{"compound": "amorphous GaF3 model", "system": "reaction Ga* + 3 F* + HCOOH(g) → Ga vacancy + GaF2(HCOO)(g) + HF(g) at a top Ga atom (originally bonded to 5 F), 1.39 nm^2 surface supercell", "method": "rev-vdW-DF2//r²SCAN+rVV10", "remark": "r2SCAN+rVV10 missed its lab check on which materials etch; one site of one small amorphous model", "overall reaction energy per removed atom [eV]": 2.07}